Calculated properties

## gaseous WOCl4(OH2), name: aquatetrachlorooxotungsten
G0W0@ωB97X-D3(BJ)//ωB97X-D3(BJ) results
remark: not checked against measurements
IE of occupied level 1, numbered from the top with degenerate levels merged: 10.9 eV
IE of occupied level 2, numbered from the top with degenerate levels merged: 11.6 eV
IE of occupied level 3, numbered from the top with degenerate levels merged: 11.8 eV
IE of occupied level 4, numbered from the top with degenerate levels merged: 11.9 eV
IE of occupied level 5, numbered from the top with degenerate levels merged: 12.4 eV
IE of occupied level 6, numbered from the top with degenerate levels merged: 13.1 eV

## gaseous Cu(nacnac)(C2H4), name: (N,N'-dimethyl-2,4-pentanediiminato)(ethylene)copper
G0W0@ωB97X-D3(BJ)//ωB97X-D3(BJ) results
remark: not checked against measurements
IE of occupied level 1, numbered from the top with degenerate levels merged: 6.7 eV
IE of occupied level 2, numbered from the top with degenerate levels merged: 7.9 eV
IE of occupied level 3, numbered from the top with degenerate levels merged: 8.9 eV
IE of occupied level 4, numbered from the top with degenerate levels merged: 8.9 eV
IE of occupied level 5, numbered from the top with degenerate levels merged: 9.1 eV
IE of occupied level 6, numbered from the top with degenerate levels merged: 9.4 eV

## gaseous BCl3(NH3), name: amminetrichloroboron
G0W0@ωB97X-D3(BJ)//ωB97X-D3(BJ) results
IE of occupied level 1, numbered from the top with degenerate levels merged: 10.7 eV
IE of occupied level 2, numbered from the top with degenerate levels merged: 11.2 eV
IE of occupied level 3, numbered from the top with degenerate levels merged: 11.7 eV
IE of occupied level 4, numbered from the top with degenerate levels merged: 11.8 eV
IE of occupied level 5, numbered from the top with degenerate levels merged: 14.0 eV
IE of occupied level 6, numbered from the top with degenerate levels merged: 15.3 eV

## gaseous IrBr(CO)3, name: bromotricarbonyliridium
G0W0@ωB97X-D3(BJ)//ωB97X-D3(BJ) results
remark: not checked against measurements
IE of occupied level 1, numbered from the top with degenerate levels merged: 9.0 eV
IE of occupied level 2, numbered from the top with degenerate levels merged: 9.2 eV
IE of occupied level 3, numbered from the top with degenerate levels merged: 9.6 eV
IE of occupied level 4, numbered from the top with degenerate levels merged: 10.3 eV
IE of occupied level 5, numbered from the top with degenerate levels merged: 10.9 eV
IE of occupied level 6, numbered from the top with degenerate levels merged: 11.3 eV

## gaseous RhI(CO)3, name: tricarbonyliodorhodium
G0W0@ωB97X-D3(BJ)//ωB97X-D3(BJ) results
remark: not checked against measurements
IE of occupied level 1, numbered from the top with degenerate levels merged: 8.8 eV
IE of occupied level 2, numbered from the top with degenerate levels merged: 8.9 eV
IE of occupied level 3, numbered from the top with degenerate levels merged: 9.1 eV
IE of occupied level 4, numbered from the top with degenerate levels merged: 10.3 eV
IE of occupied level 5, numbered from the top with degenerate levels merged: 10.4 eV
IE of occupied level 6, numbered from the top with degenerate levels merged: 10.5 eV

## gaseous Zn(MeCp)2, name: bis(methylcyclopentadienyl)zinc
G0W0@ωB97X-D3(BJ)//ωB97X-D3(BJ) results
IE of occupied level 1, numbered from the top with degenerate levels merged: 7.6 eV

## gaseous Ni(OH)(acac), name: (acetylacetonato)(hydroxo)nickel
G0W0@ωB97X-D3(BJ)//ωB97X-D3(BJ) results
remark: not checked against measurements
IE of occupied level 1, numbered from the top with degenerate levels merged: 9.1 eV
IE of occupied level 2, numbered from the top with degenerate levels merged: 9.1 eV
IE of occupied level 3, numbered from the top with degenerate levels merged: 9.4 eV
IE of occupied level 4, numbered from the top with degenerate levels merged: 10.4 eV
IE of occupied level 5, numbered from the top with degenerate levels merged: 10.4 eV
IE of occupied level 6, numbered from the top with degenerate levels merged: 10.5 eV

## gaseous GaHI2, name: hydridodiiodogallium
G0W0@ωB97X-D3(BJ)//ωB97X-D3(BJ) results
IE of occupied level 1, numbered from the top with degenerate levels merged: 9.8 eV